Simulation summary

r2SCAN predicts that CaY₂Fe₃C₆ (space group No. 38) has an atomic volume of 12.5 Å^3/atom. HSE06 predicts that Fe₆WO₁₂ (space group No. 148) has an atomic volume of 10.2 Å^3/atom. r2SCAN gives Ta₄B₃ (space group No. 63) an atomic volume of 12.3 Å^3/atom. r2SCAN gives YNiRuIrPdZn (space group No. 156) an atomic volume of 15.8 Å^3/atom. r2SCAN gives TaN₂ (space group No. 2) an atomic volume of 15.0 Å^3/atom. r2SCAN+rVV10 gives CrNbRuSe₆ (space group No. 12) an atomic volume of 21.0 Å^3/atom. r2SCAN+U predicts that NiPtGeO5 (space group P1) has an atomic volume of 11.1 Å^3/atom. r2SCAN predicts that SrW4Ge (space group Pmma) has an atomic volume of 20.2 Å^3/atom.